DFT results

| compound | symmetry | system | method | remark | result |
|---|---|---|---|---|---|
| Cl6Na2ScTl | R3, no. 146 | neutral interstitial Cl (Cl_i), 40-atom simulation cell | mBEEF | - | net magnetic moment of the simulation cell (spin only) 1.002 μ_B; max. atomic spin moment ms 0.338 μ_B |
| Cd5Mg2Te7 | R3m, no. 160 | Te-site Sb (Sb_Te) (site 6 of 7), 1/21 substitution | DFT (r2SCAN) | doubtful: the moment doesn't fit the electron count, so bands are partly filled on this k-mesh | net magnetic moment of the simulation cell (spin only) 0.556 μ_B; max. atomic spin moment ms 0.123 μ_B |
| AlMgO4Sc | Imma, no. 74 | neutral Sc vacancy (V_Sc), 28-atom simulation cell | DFT (r2SCAN) | - | net magnetic moment of the simulation cell (spin only) 2.999 μ_B; max. atomic spin moment ms 0.614 μ_B |
| B6CLi | Amm2, no. 38 | neutral B vacancy (V_B) (site 2 of 5), 64-atom simulation cell | DFT-PBEsol | doubtful: the moment doesn't fit the electron count, so bands are partly filled on this k-mesh | net magnetic moment of the simulation cell (spin only) 0.853 μ_B; max. atomic spin moment ms 0.156 μ_B |
| ordered CuIn0.5Al0.5S0.5Se1.5 | P1, no. 1 | neutral antisite Cu on the Al sublattice (Cu_Al), 40-atom simulation cell | r²SCAN+rVV10 | doubtful: the moment doesn't fit the electron count, so bands are partly filled on this k-mesh | net magnetic moment of the simulation cell (spin only) 0.736 μ_B; max. atomic spin moment ms 0.106 μ_B |
| tetragonal SrTiO3 | I4/mcm | Lu substituting for Sr, 1 in 8 | DFT (r2SCAN) | doubtful | net magnetic moment of the simulation cell (spin only) 0.398 μ_B; max. atomic spin moment ms 0.042 μ_B |
| Ga3Al5P8 | R3m | neutral Ga vacancy (site 3 of 3), 48-atom cell | WC | doubtful: the moment doesn't fit the electron count, so bands are partly filled on this k-mesh | net magnetic moment of the simulation cell (spin only) 0.750 μ_B; max. atomic spin moment ms 0.481 μ_B |
| BeF3Rb | P2_12_12_1, no. 19 | neutral H in an interstitial position (H_i), 40-atom simulation cell | r²SCAN+rVV10 | - | net magnetic moment of the simulation cell (spin only) 1 μ_B; max. atomic spin moment ms 0.775 μ_B |
| As7Ga6In | R3m, no. 160 | neutral Ga vacancy (V_Ga) (site 1 of 6), 42-atom simulation cell | DFT-PBEsol | doubtful: it relaxed to a cell whose proportions differ from the given one's by over 8% | net magnetic moment of the simulation cell (spin only) 0.556 μ_B; max. atomic spin moment ms 0.075 μ_B |
| Cu2H3KO10Se2 | C2/m, no. 12 | neutral H vacancy (V_H) (2-fold site), 36-atom simulation cell | DFT (r2SCAN) | doubtful: the moment doesn't fit the electron count, so bands are partly filled on this k-mesh | net magnetic moment of the simulation cell (spin only) 3.495 μ_B; max. atomic spin moment ms 0.615 μ_B |
| Mg3MnO4 | Pmmm | F substituting for O (site 1 of 3), 1 in 16 | TASK | doubtful | net magnetic moment of the simulation cell (spin only) 0.048 μ_B; max. atomic spin moment ms 4.509 μ_B |
| chalcopyrite copper aluminum disulfide | - | Al-site Pd (Pd_Al), 1/8 substitution | DFT-PBEsol | doubtful: the moment doesn't fit the electron count, so bands are partly filled on this k-mesh | net magnetic moment of the simulation cell (spin only) 1.536 μ_B; max. atomic spin moment ms 0.386 μ_B |
| zinc silicate phase II | - | Si-site Pt (Pt_Si), 1/4 substitution | DFT (r2SCAN) | - | net magnetic moment of the simulation cell (spin only) 2 μ_B; max. atomic spin moment ms 0.952 μ_B |
| Mg6O8Ti | Fm-3m, no. 225 | neutral H in an interstitial position (H_i), 30-atom simulation cell | DFT (r2SCAN) | - | net magnetic moment of the simulation cell (spin only) 1 μ_B; max. atomic spin moment ms 0.465 μ_B |
| AlPSSe3 | P1, no. 1 | S-site I (I_S), 1/8 substitution | SCAN+rVV10 | - | net magnetic moment of the simulation cell (spin only) 0.998 μ_B; max. atomic spin moment ms 0.223 μ_B |
| Al2Ga3N6Sc | R3, no. 146 | neutral Al vacancy (V_Al) (site 1 of 2), 48-atom simulation cell | DFT (r2SCAN) | - | net magnetic moment of the simulation cell (spin only) 3 μ_B; max. atomic spin moment ms 0.543 μ_B |
| BiCa4ITe2 | I4/mmm, no. 139 | neutral antisite I on the Ca sublattice (I_Ca) (next to 2 Bi, 2 I and 2 Te), 32-atom simulation cell | DFT-PBEsol | doubtful | net magnetic moment of the simulation cell (spin only) 0.251 μ_B; max. atomic spin moment ms 0.089 μ_B |
| Cs3CuF6 | P-1, no. 2 | neutral Cs vacancy (V_Cs) (8-fold site), 30-atom simulation cell | DFT-PBEsol | - | net magnetic moment of the simulation cell (spin only) 5 μ_B; max. atomic spin moment ms 0.946 μ_B |
| cesium magnesium iodide | P6_3/mmc, no. 194 | I-site Te (Te_I), 1/18 substitution | DFT (r2SCAN) | - | net magnetic moment of the simulation cell (spin only) 0.999 μ_B; max. atomic spin moment ms 0.441 μ_B |
| AsIRa2 | R-3m, no. 166 | neutral I vacancy (V_I), 28-atom simulation cell | DFT-PBEsol | doubtful: the moment doesn't fit the electron count, so bands are partly filled on this k-mesh | net magnetic moment of the simulation cell (spin only) 0.750 μ_B; max. atomic spin moment ms 0.013 μ_B |
| Na2NiVF7 | Imma | neutral V vacancy, 44-atom cell | DFT-PBEsol | not the ground state; doubtful: two programs disagree under PBEsol | net magnetic moment of the simulation cell (spin only) 11 μ_B |
| BGa3P4 | P-4m2, no. 115 | Ga-site Cd (Cd_Ga) (site 2 of 2), 1/12 substitution | DFT-PBEsol | doubtful | net magnetic moment of the simulation cell (spin only) 0.254 μ_B; max. atomic spin moment ms 0.029 μ_B |
| SeS2 | P1 | I substituting for S (site 1 of 4), 6.25% I | TM | - | net magnetic moment of the simulation cell (spin only) 1 μ_B; max. atomic spin moment ms 0.350 μ_B |
| Al3As2Ga3P4 | P-4m2, no. 115 | Ga-site Hg (Hg_Ga) (next to 4 As), 1/12 substitution | hybrid DFT (HSE06) | doubtful | net magnetic moment of the simulation cell (spin only) 1 μ_B |